{"formula": "polar orthorhombic HfO2", "sg": "No. 29", "case": "C_{O}-Ti_{Hf} complex, charge -1, spin 1/2, on the O site with 3 Hf at a mean 2.10 Å, about C1 symmetry, nucleus: O with 2 Hf at 2.02 to 2.12 Å and 1 Ti at 2.10 Å, 2.66 Å from the atom with the most spin", "xc": "HSE06", "remark": "this charge is never the stable one; the electron may be partly the host's own", "¹⁷O isotropic hyperfine coupling constant [MHz]": -10.3, "anisotropic ¹⁷O hyperfine coupling constant b (A∥ = a + 2b) [MHz]": -5.94, "¹⁷O NQCC [MHz]": 1.92, "η_Q": 0.71, "integrated spin magnetization in the atom's Voronoi volume [electrons]": 0.036, "PAW-sphere s spin population of the atom [electrons]": 0.001}